First-principles data

Q: What does HISS give for P_O in beta-gallium(III) oxide (No. 12) (at the O site with 3 Ga neighbors (average distance 1.91 Å), spin moment 1 μB in the +2 charge state and 0 μB in the +1 charge state, with the +1 charge state in a metastable structure) (remark: one charge is never the lowest (negative U); the host also self-traps holes; such values missed their lab check)?
A: The emission width at 0 K (hole capture at charge +1) is 0.53 eV.

Q: What does PBEsol ΔSCF on r2SCAN+rVV10 geometries give for a C atom (in C6H18N3Zr; bonded to 3 H and N; one of 6 alike) of the adsorbed product of the step O-H* + Zr(NMe2)4 → O-Zr(NMe2)3* + HNMe2 on (0001)-oriented hexagonal La2O3 with a hydroxylated surface carrying 10.0 OH sites per nm² (surface coverage 0.83 nm⁻²) (remark: its lab check passed, but had no case like this; one of several forms of this termination; the surface is metastable, as it has a lower form; the product may have lower forms; a little less sure, as it converged slowly)?
A: The core-level C 1s binding energy (from the vacuum level of the adsorbate-free surface, calibrated to one measured line) is 288.90 eV.

Q: What does r2SCAN ΔSCF give for an O atom (neighbours Ga at 1.86 Å (which has 4 O), Ga at 1.88 Å (4 O), Zn at 1.90 Å (3 O); 2.85 Å from the defect) at an O vacancy (charge +2; the missing O was bonded to 1 In, 1 Ga and 2 Zn; nearest metals Ga at 2.5 Å, In at 2.6 Å, Zn at 2.6 Å, Zn at 3.4 Å and Ga at 3.5 Å) in a-In–Ga–Zn–O with cation ratio In:Ga:Zn = 1:2:1 (remark: not checked against measurements; a learned potential made the glass; without the cell's charged background, about 0.2 eV higher per unit of positive charge)?
A: The core-level O 1s binding-energy shift (relative to its element's mean in the defect-free film) is 1.01 eV.

Task: estimate the r2SCAN ΔSCF on r2SCAN+rVV10 geometries result for an O atom (in C4H9O2Sb; bonded to C and Sb; accepting an H bond from O; one of 2 alike) of the adsorbed product of the step O-Sb(OEt)2* + H → O-Sb(OEt)(OCHMe)* + H2 (earlier: Sb(OEt)3 binds at O-H and loses OEt as EtOH) on α-cristobalite SiO2(101) with 4.9 single silanols per nm² (coverage 0.61 per nm²) (remark: its lab check passed, but had no case like this; the product may have lower forms).
Answer: initial-state part of the O 1s shift (relative to the substrate's own line) -0.05 eV

Q: What does RPBE give for O diffusion along the coincidence interface of Cu(111) with O-terminated α-quartz SiO2(0001) (4:1 lattice match, 0° rotation, strains of 2.8% and 2.8% in SiO2) (remark: the same calculation in r2SCAN missed its lab check; an idealized interface)?
A: The energy of the substitutional O above the most stable state of O there is 0.13 eV and the energy of the interstitial O above the most stable state of O there is 0.00 eV.

Q: What does ωB97M-V/SMD//B3LYP-D4 give for the 2nd intermediate of Si-N scission in SiCN wet etching (etchant H3PO4, water solvent, cluster model SiF3-N(CH3)2) (3 further explicit waters, etchant at 1 mol/L, associative path; at this point: adduct)?
A: The Si-N Wiberg bond order (bond to the leaving group) is 0.45, the intrinsic atomic orbital charge on the central Si is 1.92 e and the intrinsic atomic orbital charge on the leaving N is -0.48 e.

Task: estimate the HSE06 ΔSCF result for a Si atom (bonded to 1 N at 1.71 Å and 3 Si at 2.30 to 2.39 Å; bonded to the added N; 0.8 Å into the Si from the interface) at a Si dangling bond (backed by three Si, a centre of the Pb family) with added NH2 (charge 0; 0.1 Å into the amorphous SiO2 from the interface) in a stack of SiO2/Si(001) stack (structure 3) (remark: atoms' shifts narrowly missed their lab check; one small model of the interface; the frozen core made Si's shifts 12% too large in test molecules).
Answer: core-level Si 2p binding-energy shift (relative to the mean line inside the Si without the defect) 0.26 eV

Task: estimate the r2SCAN+rVV10 result for wurtzite AlN co-doped with Ca (16.7% of cation sites) and Zr (16.7% of cation sites) (+1% biaxially strained (0001) film, disorder represented by a single Al32Ca8Zr8N48 SQS, concerted polarization flip through the flat-layered hexagonal structure) (remark: this method missed its lab check; real films switch at far lower fields).
Answer: intrinsic coercive field from the path's steepest slope (forward) 23.7 MV/cm and intrinsic coercive field from the path's steepest slope (backward) 23.9 MV/cm

Task: estimate the TASK result for an N vacancy decorated with 2 H atoms in the interfacial region of Si3N4 on the polar faces of GaN (1.4 Å into the GaN from its (0001) gallium-face interface with Si3N4 (interface 1)) (remark: one site in one model; a metastable level in HSE06; its depth differs with its charge; the same calculation in HSE06 missed its lab check).
Answer: transition level above valence band of GaN (0/-1) 2.76 eV

Task: estimate the optB88-vdW//rev-vdW-DF2 result for the step HCOOH* → CHOH* + O* on hfac-precovered Ir(211) (1.6 hfac/nm²) (1.82 nm² cell, hfac: hexafluoroacetylacetonate) (remark: the same calculation in rev-vdW-DF2 missed its lab check on clean surfaces' barriers; any barrier to entering the layer is left out).
Answer: energy of the transition state relative to the gas-phase reactant -0.50 eV

Q: What does r2SCAN give for the (0001) surface of ZnS (P63mc) (wurtzite structure, 18.8 Å slab, with a stepped cut in a cell of 7.62 × 7.62 Å at 60°, on one of the slab's two faces, for the S atom 0.07 Å below the outermost atom) (remark: may depend on the slab's thickness)?
A: The Bader charge is -0.86 e and the shortest S-Zn distance is 2.225 Å.

Q: What does HSE06 give for substitutional indium (In_Hf) near the interface in an amorphous HfO2-on-InGa3Zn2O8 stack, both layers amorphous (0.4 Å from interface 1 in a-HfO2, coordinated by 6 O) (remark: one site in one model; this method missed its lab check)?
A: The isotropic O-17 hyperfine coupling of the atom with the most spin (charge state 0) is -58.9 MHz.